| crystal | space group | theory | result |
|---|---|---|---|
| orthorhombic BiCmBr6 | Amm2 | r2SCAN+rVV10 | largest atomic moment 6.77 μB; magnetisation 0.00 T; lead of parallel spins over the best other order -3 meV per magnetic atom |
| monoclinic Cl3 Nb2 S1 | C2/m | DFT-r2SCAN | largest atomic moment 0.62 μB; magnetisation 0.00 T; lead of parallel spins over the best other order -61.5 meV per magnetic atom |
| hexagonal Eu-Zn-Sn compound EuZnSn | P63/mmc | DFT-r2SCAN | largest atomic moment 6.87 μB; magnetisation 1.04 T; size of the spin polarisation at Fermi level 91 %; lead of parallel spins over the best other order 11 meV per magnetic atom |
| orthorhombic strontium cobalt iron oxide (Sr3Co2FeO8) | Pmc21 | r2SCAN+U | largest atomic moment 3.66 μB; magnetisation 0.00 T; lead of parallel spins over the best other order -84 meV per magnetic atom |